{"formula": "InSCl", "sg": "P21/c, No. 14", "xc": "r2SCAN+rVV10 shifted to the HSE06 gap", "long-wavelength refractive index": 2.17, "optical permittivity ε_opt": 4.70, "refractive index n (λ = 589 nm)": 2.25, "long-wavelength birefringence": 0.115, "birefringence at 589 nm": 0.125, "Abbe value": 20}